First-principles data

PBEsol+SOC run on Ag2Cr3NbS8 [R-3m], spins up-up-down finished: calculated VBM–CBM gap = 0.0 eV
DFT-PBEsol run on ordered NbW₀.₅Mo₂.₅ [#44] finished: calculated VBM–CBM gap = 0.0 eV
DFT-r2SCAN run on 2H-NbS₂, starting from the 2H polytype with trigonal prismatic coordination finished: calculated VBM–CBM gap = 0.0 eV; vs experiment: band gap = 0 eV (2H, a metal, no gap)
DFT-HSE06 run on Sn₁₃C [#119] finished: calculated VBM–CBM gap = 0.0 eV
HSE06@PBE run on InAl₅P₆ [#21], (001) plane strained biaxially by -1.5% finished: calculated VBM–CBM gap = 2.2 eV
DFT-r2SCAN run on Cu3AuAg2Zn8 [Pm] finished: calculated VBM–CBM gap = 0.0 eV
DFT-HSE06 run on IrCuAl₂ [#67], under an applied pressure of 3 GPa finished: calculated VBM–CBM gap = 0.0 eV
CAM-B3LYP run on CdSnZn₂Te₄ [#82], (001) plane strained biaxially by +1.5% finished: calculated VBM–CBM gap = 3.1 eV
DFT-PBEsol run on ZrFeCoGa [#216] finished: calculated VBM–CBM gap = 0.0 eV
MS2 run on YCuGeS₃ [#11] finished: calculated VBM–CBM gap = 1.2 eV
DFT-HSE06 run on CsCuBr₂I [#139] (remark: doubtful) finished: calculated VBM–CBM gap = 0.7 eV
DFT-HSE06 run on InGa4PAs4 [R3m], at 4 GPa finished: calculated VBM–CBM gap = 1.2 eV
SCAN0 run on Ga5AlN2P4 [P3m1] (remark: doubtful: the k-mesh, or the interpolation on it, may be too coarse) finished: calculated VBM–CBM gap = 0.7 eV
DFT (LDA) run on Zn3InFeO6 [R3m] finished: calculated VBM–CBM gap = 0.0 eV
AM05 run on Rh, (110) plane strained biaxially by -1% finished: calculated VBM–CBM gap = 0.0 eV; vs experiment: unstrained Rh (Fm-3m): band gap = 0 eV (a metal, no gap)
DFT-PBEsol run on TiHgS₂ [#166] finished: calculated VBM–CBM gap = 0.0 eV
r2SCAN+D3(BJ) run on C₆H₆AlIO₂ [#2], under an applied pressure of 2 GPa finished: calculated VBM–CBM gap = 3.1 eV
LAK run on In₂B₃N₅ [#119], under an applied pressure of 2 GPa finished: calculated VBM–CBM gap = 1.1 eV
DFT (LDA) run on SiO2 [I41/amd] finished: calculated VBM–CBM gap = 6.5 eV; vs experiment: SiO2 (phase not stated): band gap = 9.0 eV (300 K)
BEEF-vdW run on KNaPH [#156], under uniaxial strain of +3% in the [112̄0] direction, other dimensions fixed finished: calculated VBM–CBM gap = 0.9 eV
DFT-PBEsol run on ordered CsHgBrI₁.₅Cl₀.₅ [#6], +0.8% [001] uniaxial strain finished: calculated VBM–CBM gap = 2.0 eV
evGW@r2SCAN run on Ca2TiSe4 [Cmmm] finished: calculated VBM–CBM gap = 2.3 eV
rev-vdW-DF2 run on PtMo₂Se₄Te₂ [#187] finished: calculated VBM–CBM gap = 0.0 eV
HSE06+D3 run on S [#15], under an applied pressure of 1.5 GPa finished: calculated VBM–CBM gap = 2.6 eV; vs experiment: S (Fddd) at ambient pressure: band gap = 2.5 eV
HSE06+D3 run on C₂H₆N₁₀S₂ [#2] finished: calculated VBM–CBM gap = 3.4 eV
DFT-HSE06 run on Co₂Pt [#63], -2.4% [100] uniaxial strain finished: calculated VBM–CBM gap = 0.0 eV
HSE06@PBE run on Li₇NbO₆ [#146] finished: calculated VBM–CBM gap = 5.8 eV
DFT-r2SCAN run on Sr₂TiRuO₆ [#225] finished: calculated VBM–CBM gap = 0.0 eV
optPBE-vdW run on CF5NS2 [P-1], at 1.5 GPa finished: calculated VBM–CBM gap = 3.3 eV
DFT-PBEsol run on ordered Au₂Sn₀.₅Ge₀.₅Sb [#74], Imma site ordering, fraction of unlike pairs = 62% finished: calculated VBM–CBM gap = 0.0 eV
DFT-HSE06 run on CdSbAs [P3m1] finished: calculated VBM–CBM gap = 0.0 eV
DFT-r2SCAN run on Al₂TaN₃O [#71] finished: calculated VBM–CBM gap = 0.0 eV